Calculated properties

layered hexagonal AlN (P6$_3$/mmc), -1.5% (10$\bar{1}$0) biaxial strain; DFT (r2SCAN); E$_{strain}$ 4.867 meV per atom; average in-plane stress (tensile positive) -5.299 GPa
Ni$_2$Sn (P6$_3$/mmc); DFT-LDA; average volume per atom 13.0 Å^3/atom
Sc$_2$In$_2$AlN$_5$ (R3m), +1.2% (0001) biaxial strain; DFT (PBEsol); E$_{strain}$ 4.498 meV per atom; average in-plane stress (tensile positive) 5.366 GPa
half-Heusler ZrPdSn; hybrid DFT (HSE06); theoretical E$_{gap}$ 0.66 eV
LuSi$_2$NbO$_8$ (I$\bar{4}$m2), +3.6% (100) biaxial strain; MACE-MPA-0 (machine-learned potential); E$_{strain}$ 38.62 meV per atom; average in-plane stress (tensile positive) 14.29 GPa
Pb$_6$S$_3$SeTe$_2$ (P3m1); DFT-LDA; hole effective mass m$_h$* harmonically averaged over directions 0.270 mₑ
ScMoGa$_2$ (Pmm2), +1% (001) biaxial strain; SCAN; N(E) within ~0.2 eV of E$_F$ 0.595 states/eV per atom; average Fermi velocity 3.396 10⁵ m/s; E$_{strain}$ 2.141 meV per atom; average in-plane stress (tensile positive) 2.030 GPa
BaSrTi2O6 (Fm-3m); DFT (PBEsol); crystallographic density D$_x$ 5.646 g cm⁻³; mean nearest-neighbour (NN) spacing 2.135 angstrom; cell length a 7.885 angstrom; mean Ti-site bond distance (CN = 6) 1.971 angstrom